Computed values

With HSE06 hybrid DFT, we obtain for Li4TeSeS4 [C2/m, monoclinic] an average first-shell bond length around the Li site of 3.081 angstrom.